Crystal	Symmetry	Method	Result
Cs2SnSbH	P21/m	r²SCAN+rVV10	nearest neighbours (Sn–H) 1.83 Å; nearest neighbours (Sn–Sb) 2.91 Å; nearest neighbours (Cs–H) 2.92 Å
KBaGdWO6	F-43m, No. 216	r2SCAN	nearest neighbours (W–O) 1.92 Å; nearest neighbours (Gd–O) 2.28 Å; nearest neighbours (Ba–O) 2.98 Å; nearest neighbours (K–O) 2.98 Å
Y6Mg23S	Fm-3m, No. 225	r2SCAN	nearest neighbours (Y–S) 2.78 Å; nearest neighbours (Mg–Mg) 2.91 Å
Ni6AlGe	P4/mmm, No. 123	r2SCAN	nearest neighbours (Ni–Ge) 2.46 Å; nearest neighbours (Ni–Ni) 2.46 Å; nearest neighbours (Ni–Al) 2.47 Å
MgFeTiO4	P41, No. 76	r²SCAN+U	nearest neighbours (Ti–O) 1.83 Å; nearest neighbours (Fe–O) 2.07 Å; nearest neighbours (Mg–O) 2.08 Å
VCr2	I4/mmm, No. 139	r2SCAN	nearest neighbours (Cr–Cr) 2.53 Å; nearest neighbours (V–Cr) 2.56 Å
RbSrVSe4	P21/m	r²SCAN+rVV10	nearest neighbours (V–Se) 2.26 Å; nearest neighbours (Sr–Se) 3.12 Å; nearest neighbours (Rb–Se) 3.46 Å
Ba2SmInSe5	Cmc21, No. 36	r²SCAN+rVV10	nearest neighbours (In–Se) 2.53 Å; nearest neighbours (Sm–Se) 2.80 Å; nearest neighbours (Ba–Se) 3.27 Å
AlSeCl7	P1, No. 1	r²SCAN+rVV10	nearest neighbours (Al–Cl) 2.11 Å; nearest neighbours (Se–Cl) 2.15 Å
Fe2HfSi	Cmcm, No. 63	r2SCAN	nearest neighbours (Fe–Si) 2.34 Å; nearest neighbours (Hf–Si) 2.69 Å
CaLaGe2	Amm2, No. 38	r2SCAN	nearest neighbours (Ge–Ge) 2.65 Å; nearest neighbours (Ca–Ge) 3.13 Å; nearest neighbours (La–Ge) 3.14 Å
ZrTi4In	Cmmm, No. 65	r2SCAN	nearest neighbours (Ti–Ti) 2.81 Å; nearest neighbours (Zr–Ti) 3.00 Å; nearest neighbours (Ti–In) 3.04 Å
Yb2Co2SiC	Immm, No. 71	r2SCAN	nearest neighbours (Co–C) 1.76 Å; nearest neighbours (Co–Si) 2.27 Å; nearest neighbours (Yb–C) 2.51 Å
MgV2Rh9	P4/mmm, No. 123	r2SCAN	nearest neighbours (V–Rh) 2.58 Å; nearest neighbours (Rh–Rh) 2.65 Å; nearest neighbours (Mg–Rh) 2.68 Å
Y5Sc3	Cmmm, No. 65	r2SCAN	nearest neighbours (Y–Sc) 3.40 Å; nearest neighbours (Y–Y) 3.48 Å
Sr2PtCuAl4	Amm2	r2SCAN	nearest neighbours (Cu–Al) 2.49 Å; nearest neighbours (Pt–Al) 2.55 Å; nearest neighbours (Sr–Pt) 3.13 Å; nearest neighbours (Sr–Cu) 3.15 Å
RhGaAl	I4mm	r2SCAN	nearest neighbours (Rh–Al) 2.61 Å; nearest neighbours (Rh–Ga) 2.64 Å
Zr6IrIn2	P-62m	r2SCAN	nearest neighbours (Zr–Ir) 2.68 Å; nearest neighbours (Zr–In) 3.05 Å
CsCu2Sc3Se6	C2/m, No. 12	r2SCAN	nearest neighbours (Cu–Se) 2.40 Å; nearest neighbours (Sc–Se) 2.70 Å; nearest neighbours (Cs–Se) 3.72 Å
RbHg3F9	P6/mmm, No. 191	r2SCAN	nearest neighbours (Hg–F) 2.14 Å; nearest neighbours (Rb–F) 3.48 Å
Rb2Ga2O(BO3)2	P21/c, No. 14	r2SCAN	nearest neighbours (B–O) 1.37 Å; nearest neighbours (Ga–O) 1.81 Å; nearest neighbours (Rb–O) 2.73 Å
KSrCuBr4	P21/m, No. 11	r²SCAN+rVV10	nearest neighbours (Cu–Br) 2.40 Å; nearest neighbours (Sr–Br) 3.03 Å; nearest neighbours (K–Br) 3.21 Å
NiRhCu	P3m1	r2SCAN	nearest neighbours (Ni–Cu) 2.50 Å; nearest neighbours (Ni–Rh) 2.54 Å
Ti3Nb2Mn3	Immm, No. 71	r2SCAN	nearest neighbours (Ti–Mn) 2.58 Å; nearest neighbours (Nb–Nb) 2.70 Å